Calculated properties

Q: What does DD-PBE0 on HSE06 geometries give for an In_Hf center in polar orthorhombic HfO2 in Pca21 (charge -2, spin 1/2, about C1 symmetry, nucleus: O with 2 Hf at 1.97 to 2.06 Å and 1 In at 2.29 Å, 2.29 Å from the atom with the most spin) (remark: this charge is never the stable one; the electron may be partly the host's own)?
A: The a_iso(¹⁷O) is -58.0 MHz, the ¹⁷O anisotropic hfi parameter (A∥ − a)/2 is -5.54 MHz, the ¹⁷O nuclear quadrupole coupling e²Qq/h is 1.72 MHz and the net spin within the atom's Voronoi cell is 0.049 electrons.

Task: estimate the HSE06 result for C on O's site next to Y on Zr's site in monoclinic ZrO2 in P21/c (charge 0, spin 1/2, on the O site with 3 Zr at a mean 2.09 Å, about C1 symmetry, nucleus: O with 1 C at 1.44 Å and 3 Zr at 2.24 to 2.26 Å, 1.44 Å from the atom with the most spin).
Answer: a_iso(¹⁷O) -9.43 MHz, ¹⁷O anisotropic hfi parameter (A∥ − a)/2 -12.1 MHz, ¹⁷O nuclear quadrupole coupling e²Qq/h -7.18 MHz, asymmetry parameter η 0.39, net spin within the atom's Voronoi cell 0.074 electrons and s-projected spin magnetization within the atom's PAW sphere 0.001 electrons

Q: What does DD-PBE0 on HSE06 geometries give for the N_O-Al_Zr associate in ordered Hf0.5Zr0.5O2 in Pc (polar orthorhombic phase, Hf and Zr in alternate (001) planes, charge -1, spin 1/2, on the O site with 1 Hf and 2 Zr at a mean 2.11 Å, about C1 symmetry, nucleus: O with 2 Hf at 2.05 to 2.12 Å and 1 Zr at 2.16 Å, 2.88 Å from the atom with the most spin)?
A: The a_iso(¹⁷O) is -7.43 MHz, the ¹⁷O anisotropic hfi parameter (A∥ − a)/2 is -3.37 MHz, the ¹⁷O nuclear quadrupole coupling e²Qq/h is 1.82 MHz and the net spin within the atom's Voronoi cell is 0.019 electrons.

Q: What does HSE06 give for Ag on Zn's site next to Ga on Zn's site in wurtzite ZnO in P63mc (charge +1, spin 1/2, about C1 symmetry, nucleus: O with 3 Zn at 1.93 to 1.99 Å and 1 Ag at 2.08 Å, 2.08 Å from the atom with the most spin)?
A: The a_iso(¹⁷O) is -21.4 MHz, the ¹⁷O anisotropic hfi parameter (A∥ − a)/2 is -23.8 MHz, the ¹⁷O nuclear quadrupole coupling e²Qq/h is -1.87 MHz, the asymmetry parameter η is 0.42, the net spin within the atom's Voronoi cell is 0.140 electrons and the s-projected spin magnetization within the atom's PAW sphere is 0.004 electrons.